DFT results

Q: What does r2SCAN give for SnCaAgNaS<sub>4</sub> (I-4)?
A: The lowest optical phonon at the zone centre (negative if imaginary) is 47.79 cm⁻¹, the mean electronic relative permittivity is 4.489, the long-wavelength refractive index (mean over directions) is 2.119 and the birefringence (extraordinary less ordinary index) is 0.068.

Task: estimate the rev-vdW-DF2 result for Rh3Sn (Pm-3m).
Answer: density of states within about 0.2 eV of the Fermi level 1.087 states/eV per atom, mean Fermi velocity 3.150 10⁵ m/s, shear modulus (Hill average) 66.16 GPa, Young's modulus (Hill average) 180.0 GPa, elastic constant C11 252.5 GPa and elastic constant C12 195.5 GPa

Task: estimate the r2SCAN result for Pt<sub>5</sub>Rh (Cmmm) (+3% equibiaxial strain in (010)).
Answer: lattice constant a 4.031 Å, lattice constant b 11.29 Å, lattice constant c 4.037 Å, density 19.50 g/cm³, mean distance to the nearest neighbour 2.745 Å and shortest distance from Pt to its first shell of neighbours 2.745 Å

Q: What does rVV10 give for PbClBr (P3m1)?
A: The highest zone-centre vibration of the computed cell is 161.3 cm⁻¹.

Q: What does r2SCAN give for Pt<sub>3</sub>Hf<sub>5</sub> (P-4m2) (+3% strain applied along the [001] axis)?
A: The volume is 18.8 Å³/atom.

Task: estimate the PBEsol result for Mg6SO3Se2 (P1) (+3% biaxial strain in the (100) plane).
Answer: volume 17.8 Å³/atom

Task: estimate the PBEsol result for Au<sub>5</sub>Mn (P-62m) ([0001], [1-100] shear strain component = +6.75%).
Answer: lowest optical phonon at the zone centre (negative if imaginary) 46.72 cm⁻¹

Q: What does HLE17 give for B<sub>3</sub>N<sub>2</sub>P (C222)?
A: The hole mass (harmonic mean over directions) is 0.463 m_e.

Task: estimate the rev-vdW-DF2+U+SOC result for CoGa2Se4 (I-42m) (+1.5% biaxial strain in the (001) plane).
Answer: largest spin moment on one atom 2.523 μB and largest orbital moment on one atom, in size 0.171 μB

Q: What does HSE06 give for BiPbO<sub>2</sub>F (P2<sub>1</sub>/m) (+0.75% strain applied along the [001] axis)?
A: The calculated band gap is 3.27 eV.

Task: estimate the r2SCAN result for ordered Ba<sub>2.5</sub>Sr<sub>0.5</sub>Zn (I4/mmm).
Answer: formation energy -0.09 eV/atom

Q: What does PBEsol give for IrTlCs<sub>2</sub>Cl<sub>6</sub> (Fm-3m)?
A: The Poisson's ratio (Hill average) is 0.321, the longitudinal speed of sound in a polycrystal is 2.776 km/s, the transverse speed of sound in a polycrystal is 1.426 km/s and the elastic Debye temperature is 153.9 K.

Q: What does SCAN give for Ir<sub>2</sub>VMo (P4/mmm)?
A: The volume is 13.8 Å³/atom.

Q: What does PBEsol give for Be2Zn2Se3S (Cm)?
A: The lowest optical phonon at the zone centre (negative if imaginary) is 62.67 cm⁻¹, the mean electronic relative permittivity is 6.487 and the long-wavelength refractive index (mean over directions) is 2.547.

Task: estimate the PBEsol result for AlInBP<sub>3</sub> (Cm).
Answer: mean electron effective mass 0.33 m_e

Task: estimate the PET-OMat-S (machine-learned potential) result for ZnSc<sub>2</sub> (Cmcm).
Answer: shear modulus (Hill average) 36.22 GPa, Young's modulus (Hill average) 91.36 GPa, Poisson's ratio (Hill average) 0.261, longitudinal speed of sound in a polycrystal 5.197 km/s, transverse speed of sound in a polycrystal 2.955 km/s and elastic Debye temperature 356.1 K

Q: What does LDA give for GaAgPdCa (R3m) (fixed CaPdCuGa cell)?
A: The density of states within about 0.2 eV of the Fermi level is 0.475 states/eV per atom and the mean Fermi velocity is 7.117 10⁵ m/s.

Task: estimate the optB88-vdW result for IrMo (P4/mmm).
Answer: lowest optical phonon at the zone centre (negative if imaginary) 130.6 cm⁻¹

Q: What does PBEsol give for GaZnY (P6<sub>3</sub>mc) (at 4 gigapascals) (remark: without LO-TO splitting)?
A: The highest zone-center phonon frequency is 235 cm-1.

Q: What does HSE06 give for Ru<sub>3</sub>P<sub>2</sub> (P-3m1)?
A: The formation energy is -0.69 eV/atom.

Task: estimate the PBEsol result for Na<sub>6</sub>H<sub>4</sub>IBr (C2/m) (remark: doubtful).
Answer: mean electron effective mass 0.53 m_e

Q: What does r2SCAN give for Mn<sub>8</sub>C<sub>3</sub>N (C2/m)?
A: The mean distance from N to its 6 nearest neighbours is 1.961 Å and the mean distance from C to its 6 nearest neighbours is 1.972 Å.

Task: estimate the PET-MAD-S 1.6 (machine-learned potential) result for Mg3ZnO4 (Cmmm) (+1.2% biaxial strain in the (001) plane).
Answer: volume 9.6 Å³/atom

Q: What does LC-ωPBE give for rock-salt PbSe ([110], [001] shear strain component = +6.75%)?
A: The calculated band gap is 3.70 eV.
As measured, unstrained PbSe (cubic, Fm-3m) has a band gap of 0.28 eV (direct).